Computed values

(102)-oriented YCuOSe surface in P4/nmm, terminated by CuO over Se, from the bulk band edges; r2SCAN; ionization potential (IP) 4.34 eV
(010)-oriented Na2ZnCl4 surface in Pnma, terminated by half a layer of Na over Cl, from the bulk band edges; r2SCAN; ionization potential (IP) 7.32 eV
BaAg2SnS4 in I222, (011) surface, ending in half a plane of Ba over S, from the bulk band edges; r2SCAN; ionization potential (IP) 3.46 eV
(0001)-oriented Sr3GaN3 surface in P6_3/m, terminated by Sr3GaN3 over Sr3GaN3, from the bulk band edges; HSE06; ionization potential (IP) 3.98 eV
(001)-oriented LuNiO3 surface in P2_1/c, terminated by half a layer of O over Ni, from the bulk band edges; HSE06; ionization potential (IP) 6.28 eV
(001)-oriented Ag2PO3F surface in C2/c, terminated by half a layer of Ag over F, from the bulk band edges; HSE06; ionization potential (IP) 7.49 eV
(001)-oriented YMoN3 surface in C2/c, terminated by N over 2 N, from the bulk band edges; HSE06; ionization potential (IP) 6.54 eV
changchengite (BiIrS), (210) face, terminated by Ir over Bi2S2, from the bulk band edges; r2SCAN; ionization potential (IP) 4.84 eV